Simulation summary

GGA-PBE gives a 2D form of Sb₂OTe₂ (biaxial strain ε∥ = +0.75%) a calculated lowest direct band-gap energy E_dir of 1.063 eV.
DFT-LDA predicts that IrCo (P6₃/mmc, no. 194) (+3.6% biaxial (0001) strain at constant perpendicular cell length) (remark: not the ground state) has a net magnetization of 0.9 μB per atom.
DFT-LDA gives PtZnAl₄ (I422, no. 97) a cell length a of 6.126 Å, a c lattice constant of 4.967 Å, a density ρ of 6.564 g/cm^3, an average nearest-neighbor distance ⟨dNN⟩ of 2.584 Å, a minimum first-shell coordination distance d_min of Zn of 2.483 Å and a d_max from Zn to its first coordination shell of 2.634 Å.
PET-MAD-S 1.6 (machine-learned potential) gives BaHF (F-43m) a ΔHf of -2.4 eV/atom.
optB88-vdW gives lanthanum monosilicide (LaSi) (Cmcm, no. 63) an electronic density of states near the Fermi level (within about 0.2 eV) of 0.910 states/eV per atom and a ⟨vF⟩ of 3.062 10⁵ m/s.
PET-OMAD-S (machine-learned potential) predicts that Na₃Bi₂ (C2/c, no. 15) has a ΔHf of -0.3 eV/atom.
r²SCAN gives TaNbC (P3̄m1, no. 164) (+1.5% biaxial (112̄0) strain at constant perpendicular cell length) an energy difference ΔE with respect to the unstrained lattice of 11.47 meV per atom and an average in-plane stress (tensile positive) of 8.409 GPa.
GGA-PBEsol predicts that Cr₂NbMoN₄ (P3m1, no. 156) has an electronic density of states near the Fermi level (within about 0.2 eV) of 0.491 states/eV per atom.
MACE-MPA-0 (machine-learned potential) predicts that platinum silicide (PtSi) (Pm3̄m, no. 221) (at 1.5 GPa) (remark: without LO-TO splitting) has a highest Γ-point phonon frequency of 45 cm^-1.
MACE-MPA-0 (machine-learned potential) predicts that WTiV2O8 (P2/m) (-3% uniaxial strain along [001]) has an energy difference ΔE with respect to the unstrained lattice of 3.789 meV per atom and a uniaxial stress (tension positive) of -3.531 GPa.
RPBE predicts that a 2D form of MnFeBr₄ has a total density of states (TDOS) at EF of 0.840 states/eV per atom, a spin polarisation near the Fermi level of -100 % and a largest local spin magnetic moment μ_spin of 4.355 μ_B.
GGA-PBE predicts that PtPdRu₂Si₄ (Pm, no. 6) has an average distance from the Ru site to its 10 nearest neighbors of 2.673 Å.
BLYP gives Ga₄SbAs₃ (P4̄3m, no. 215) (lattice parameters set to In₄SbAs₃ values) (remark: doubtful) a lowest Γ-point phonon frequency excluding acoustic modes (imaginary reported as negative) of 70.26 cm^-1.
PET-OMAD-S (machine-learned potential) predicts that Zn₄S₃Se (Pm, no. 6) has a volume of 20 Å3/atom.
EAM (force field) gives W₄Pt₃ (I4mm, no. 107) (remark: doubtful: it relaxed to a cell whose proportions differ from the given one's by over 8%) a lowest Γ-point phonon frequency excluding acoustic modes (imaginary reported as negative) of 37.35 cm^-1.
DFT-LDA gives Co4HfZrSi4 (Cmmm) (remark: doubtful: it includes the strain energy of another functional's geometry) a ΔHf of -0.9 eV/atom.
GGA-PBEsol gives TiHfSi (P6₃/mmc, no. 194) ((0001) biaxial strain, ε = -1.2%) a lowest Γ-point phonon frequency excluding acoustic modes (imaginary reported as negative) of 88.40 cm^-1.
optB88-vdW gives β-mercury (remark: doubtful: it relaxed to a cell whose proportions differ from the given one's by over 8%) an electronic density of states near the Fermi level (within about 0.2 eV) of 0.193 states/eV per atom, a ⟨vF⟩ of 9.445 10⁵ m/s, a polycrystalline shear modulus in the Voigt-Reuss-Hill approximation of 3.13 GPa, an aggregate Young's modulus Y (VRH) of 8.75 GPa, an elastic modulus C11 of 15.69 GPa and an elastic modulus C12 of 13.20 GPa. In the lab, Hg (solid, R-3m) shows a Young's modulus of 27.4 GPa (83 K).
GGA-PBE gives scandium aluminate (ScAlO₃) (C2/m, no. 12) ((001) biaxial strain, ε = +1.6%) an energy difference ΔE with respect to the unstrained lattice of 5.880 meV per atom and an average in-plane stress (tensile positive) of 5.009 GPa.
r²SCAN gives K₃Fe₂CoF₉ (P4/mmm, no. 123) a largest local spin magnetic moment μ_spin of 3.750 μ_B.
GGA-PBE predicts that Co₂PdSi₆ (P3̄m1, no. 164) has a volume of 14 Å3/atom.
PBE+U gives Cu₂MnTlF₇ (C2/c, no. 15) a cell length a of 13.45 Å, a b-axis length of 7.600 Å, a c lattice constant of 7.164 Å and a lattice angle β of the conventional cell of 117.4 °.
r²SCAN predicts that NiMnV₂O₇ (C2, no. 5) (remark: doubtful: it includes the strain energy of another functional's geometry) has a ΔHf of -2.3 eV/atom.
GGA-PBE gives Ge₃Si₃N₈ (P6̄, no. 174) ((0001) biaxial strain, ε = -0.75%) a cell length a of 7.827 Å, a c lattice constant of 3.024 Å, a density ρ of 4.287 g/cm^3, an average nearest-neighbor distance ⟨dNN⟩ of 1.769 Å, a minimum first-shell coordination distance d_min of N of 1.735 Å and a d_max from N to its first coordination shell of 1.860 Å.